| Crystal | Symmetry | System | Functional | Calculated Kane energy of the transition across the least direct gap [eV] |
|---|---|---|---|---|
| monoclinic yttrium(III) oxide | - | gap: HSE06, wavelength: 420, thickness: 500 | r2SCAN meta-GGA | 0.03 |
| Mg<sub>2</sub>HfSe<sub>4</sub> | Cmmm, No. 65 | gap: HSE06, wavelength: 589, thickness: 500 | r2SCAN+rVV10 | 1.29 |
| chalcopyrite zinc tin diphosphide | I-42d, No. 122 | gap: G0W0, wavelength: 589, thickness: 500 | r2SCAN meta-GGA | 12.56 |
| HfO2 | P42/nmc | gap: HSE06, wavelength: 589, thickness: 500 | r2SCAN meta-GGA | 2.75 |